Simulation summary

formula, system, theory, remark, result
cubic CeO2, substitutional Cr impurity at the Ce site, DFT (r2SCAN), -, unpaired-spin count for q = +2 0.0; unpaired-spin count for q = 0 2; Cr local moment for q = 0 (PAW sphere) 1.77 μ_B
Ar impurity at the bcc-Mo Σ19(116)[1-10] STGB, one solute atom per 0.61 nm², RPBE, only its sign in r2SCAN was checked against measurements, "change in Griffith work of interfacial separation per solute atom (Rice-Wang, negative if embrittling), solute at the energetically preferred site on either fracture surface -5.72 eV"
the gas-phase ligand exchange Pt(CH3)2(cod) + SiH3N(CH3)2 → Pt(N(CH3)2)(CH3)(cod) + SiH3CH3, "cod: 1,5-cyclooctadiene", transition-state theory with Eckart tunneling on ωB97M-V//ωB97X-D3(BJ), not checked against measurements, log10 of the ratio of reaction rate to collision rate at 100 °C in the high-pressure limit -29.6; log10 of the ratio of reaction rate to collision rate at 200 °C in the high-pressure limit -25.1; log10 of the ratio of reaction rate to collision rate at 300 °C in the high-pressure limit -22.2; log10 of the ratio of reaction rate to collision rate at 400 °C in the high-pressure limit -20.1
"In-Ga-Zn oxide (amorphous, 3:2:1 metal atomic ratio)", "Ga atom (bonded to 5 O; 3.70 Å from the defect) at an O vacancy (charge 0; the missing O was bonded to 3 In and 1 Ga; nearest metals In at 1.9 Å, In at 2.1 Å, In at 2.4 Å, Ga at 2.4 Å and Ga at 3.7 Å)", LAK on r2SCAN geometries, such values missed their lab check; a learned potential made the glass; it may ionize in a larger cell, ⁷¹Ga NMR quadrupolar coupling parameter C_Q -22.7 MHz
"O2 adsorbed on GaAs(100)-(2×2), ending in As-S pairs", "coverage 0.78 per nm², intact", r2SCAN+rVV10, "not checked against measurements; at best metastable, as a reacted form is lower in r2SCAN+rVV10; a bond of the surface opens", E_ad (negative values indicate attraction to the surface) -1.13 eV
dissociation of adsorbed HCOOH into adsorbed COOH and H on PF3-precovered Ir(111) (2.9 PF3 per nm²), 1.03 nm² cell, rev-vdW-DF2, this method missed its lab check on clean surfaces' barriers; any barrier to entering the layer is left out, apparent activation energy relative to the gas-phase reactant -0.15 eV
"silver (111) surface, bare before adsorption, with 13.9 × 10¹⁴ Br atoms/cm² adsorbed", "reaction Br(g) → Br(surface), 0.86 nm² cell", RPBE//r2SCAN+rVV10, "r2SCAN+rVV10 missed its lab check; a rebuilt layer, which a real surface needn't reach", mean reaction energy between zero coverage and this coverage -1.90 eV
interstitial Mo in amorphous GeS2, "charge +3, mean over cells' lowest sites", DFT (r2SCAN), this method missed its lab check; a learned potential made the glass; the guest binds to a flaw of the glass in some cells, first-neighbour distance of the Mo atom 2.26 Å